First-principles data

DFT-r2SCAN run on ScB3N4 [Pm] finished: formation energy = -1.08 eV per atom
PET-OMat-S (machine-learned potential) run on K2Cs2SSe [P4mm] finished: formation energy = -0.93 eV per atom